DFT results

* orthorhombic C4H7InO5 (Cmcm, no. 63), (110) facet, H-terminated, with 2 H, C, CH, HO2 and C beneath: r²SCAN+rVV10 direction-averaged surface stress (tensile positive) 0.1 N/m
* tetragonal AlN (P42/mnm, no. 136), substitutional beryllium impurity at the aluminum site: r²SCAN with HSE06 band edges (remark: further charges may be stable) N_unpaired (q = 0) 1, N_unpaired (q = -1) 0.00
* rhombohedral Mn3Na2Cl8 (R-3m, no. 166), (10-11) facet, Cl-terminated, with Cl and 2 Mn beneath, from the bulk band edges: hybrid DFT (HSE06) electron affinity (EA) 2.69 eV
* rhombohedral Al10ZnO16 (R3m, no. 160), aluminum vacancy, Wyck. 3a, frac. coords. 0 0 0.62: r²SCAN with HSE06 band edges ZPL (e⁻ capture at q = -2) 3.81 eV, lattice relaxation energy for electron capture by the -2 charge state 1.44 eV, avg. phonon energy (e⁻ capture at q = -2) 83 meV, lower-bound Huang-Rhys factor for capture of an electron by the defect with charge -2 17.4, configuration-coordinate crossing-point barrier for electron capture by the -2 charge state 0.97 eV, E_em (radiative e⁻ capture, initial charge -2) 2.37 eV
* m-HfO2, complex of a substitutional silicon impurity at the hafnium site and a substitutional tungsten impurity at the hafnium site: DFT (r2SCAN) binding energy of the complex for Si_Hf[1+] + W_Hf[2+] ⇌ (Si_Hf-W_Hf)[3+] (energy released on pairing) 0.30 eV, binding energy of the complex for Si_Hf[0] + W_Hf[2+] ⇌ (Si_Hf-W_Hf)[2+] (energy released on pairing) 0.78 eV, binding energy of the complex for Si_Hf[0] + W_Hf[1+] ⇌ (Si_Hf-W_Hf)[1+] (energy released on pairing) 0.43 eV, binding energy of the complex for Si_Hf[0] + W_Hf[0] ⇌ (Si_Hf-W_Hf)[0] (energy released on pairing) 0.06 eV, binding energy of the complex for Si_Hf[1-] + W_Hf[0] ⇌ (Si_Hf-W_Hf)[1-] (energy released on pairing) 0.04 eV, binding energy of the complex for Si_Hf[1-] + W_Hf[1-] ⇌ (Si_Hf-W_Hf)[2-] (energy released on pairing) 0.05 eV
* L10 FePt (P4/mmm), dilute Mo solute: DFT (r2SCAN) (remark: it replaces Fe; with a chemical potential of -0.43 eV for the replaced atom) heat of solution with respect to the pure elemental solute -0.18 eV
* olivine-type Mg2GeS4: DFT (r2SCAN) E_f -1.17 eV per atom
* AlAs, complex of a substitutional oxygen impurity at the arsenic site and a substitutional oxygen impurity at the arsenic site: DFT (r2SCAN) binding energy of the complex for O_As[1+] + O_As[1+] ⇌ (O_As-O_As)[2+] (energy released on pairing) 0.05 eV
* orthorhombic GaCu2Ca2 (Immm, no. 71), (011) facet, Ca-terminated, with Cu beneath: DFT (r2SCAN) shift of the outer Ca atoms toward the vacuum, relative to the slab midplane 0.07 angstrom
* hexagonal Rh3Ni2Sr (P6/mmm, no. 191), (10-11) facet, Ni-terminated, with Rh beneath: DFT (r2SCAN) work function Φ 4.16 eV
* beta-AlCaNaF6, (10-10) facet, F-terminated, with F, F and Ca beneath: DFT (r2SCAN) theoretical band gap at the surface 6.75 eV
* orthorhombic In2IrNd (Cmcm, no. 63), (001) facet, In-terminated, with NdIr beneath: DFT (r2SCAN) shift of the outer In atoms toward the vacuum, relative to the slab midplane -0.09 angstrom